DFT results

Calculations on Sn<sub>8</sub>AuAg in C222 with mBEEF (remark: doubtful: the cell and its end members may not have kept one structure) yield an energy of mixing from AuSn4 and AgSn4 in the Ccce structure of 0.620 meV/atom.